Computed values

InBi2SbS2Te4 (Pm), nanosheet, 1-layer; vdW-DF-cx (remark: doubtful: it includes the strain energy of another functional's geometry); formation energy from the elements: -0.2 eV atom⁻¹
Na2SbPN4 (I-4); LDA; V/N: 13 Å³ per atom
AuCdSn2 (P-3m1), Pb substituting for Cd, 1 in 9; PBE+D3(BJ); DOS within ~0.4 eV of EF: 0.356 states/eV per atom
AgO (I41/a), (001) surface, 11.5 Å film; PBEsol; surface formation energy: 0.8 J m-2
Sn7AlTe8 (Fmm2), short dopant–dopant distance; rSCAN (remark: doubtful: it includes the strain energy of another functional's geometry); E(pair) − E(isolated defects): 0.355 eV
WHfS2Se2 (Pm); PBE+D3(BJ); V/N: 20 Å³ per atom
In2PN (P-4m2); PBE; unit cell dimension a: 3.894 Å; c lattice constant: 5.494 Å
ZrOS (P213), (001) surface, 5.7 Å film; PBE; surface formation energy: 1.1 J m-2